Formula  Symmetry  Functional  HSE06 energy gap without minus with spin-orbit interaction [eV]
tetragonal PbSnSeS  P4mm, no. 99  HSE06 with spin-orbit coupling  0.00
rhombohedral CdSn4Te5  R-3m, no. 166  HSE06 with spin-orbit coupling  0.08